Computed values

| Crystal | Symmetry | Case | Method | Remark | me* [m₀] | observed |
|---|---|---|---|---|---|---|
| SnGeS2Se2 | Cm | - | r2SCAN+D3(BJ) | doubtful | 0.39 | - |
| FePSe | P2_1/c | uniaxially strained by +0.75% along [001] | GAM | doubtful: the gap is so narrow that the bands may be inverted | 2.21 | - |
| C7H10NO5P | P-1 | - | r2SCAN+D3(BJ) | - | 2.79 | - |
| LiNbO3-type MgTiO3 | R3c | - | LDA | doubtful | 1.88 | - |
| ordered Al0.5Ga0.5N | P3m1 | uniaxially strained by -1.2% along [0001] | SCAN | - | 0.24 | - |
| CaNO2Ta | P4mm | - | PBEsol | - | 0.53 | - |
| MoSe6W2 | P-6m2 | under 2 GPa | optB88-vdW | - | 0.58 | - |
| C10H8Cl2F2N2Pt | P-1 | under 0.5 GPa | rVV10 | - | 1.93 | - |
| Na2LaSbSe4 | P2/m | - | r2SCAN | doubtful | 0.32 | - |
| ordered AgZnAl0.5Ga0.5Se3 | P1 | - | PBEsol | doubtful: the gap is so narrow that the bands may be inverted | 0.07 | - |
| CH2ClI | Pna21 | - | r2SCAN+D3(BJ) | - | 1.37 | - |
| MoSe2 | P-6m2 | under 2 GPa | r2SCAN+rVV10 | - | 0.56 | MoSe2 (P63/mmc): electron mass = 0.8 m_e (monolayer) |
| MgSe | R3m | - | PBEsol | - | 0.19 | - |
| C8H18N2Te4 | C2/m | +0.75% biaxial strain in the (100) plane | rVV10 | doubtful: the cell isn't fully relaxed | 1.20 | - |
| C4S6 | P2_1/c | -3% (010) biaxial strain, out-of-plane dimension fixed | r2SCAN+D3(BJ) | doubtful | 1.50 | - |
| C16H10ZnN4S4 | C2 | +1% (010) biaxial strain | rVV10 | - | 3.11 | - |
| CdS4Y2 | Fd-3m | in the Sc2CdS4 lattice | r2SCAN | - | 0.26 | - |
| AsCu2PSc4Se4 | C222 | - | r2SCAN | doubtful | 1.16 | - |
| C4H10NO5Re | Pca2_1 | under 1 GPa | r2SCAN+D3(BJ) | doubtful | 8.14 | - |
| As2BGa2P | Imm2 | +1% (001) biaxial strain | LDA | - | 0.31 | - |
| CuInIrTa | F-43m | - | WC | doubtful: the gap is so narrow that the bands may be inverted | 1.18 | - |
| Pb2SeTe | Pmn21 | - | rev-vdW-DF2 | doubtful | 0.14 | - |
| LiCd2GaS4 | I-4 | - | PBEsol | - | 0.21 | - |
| NbO5V | P4/nmm | - | rev-vdW-DF2 | doubtful | 1.51 | - |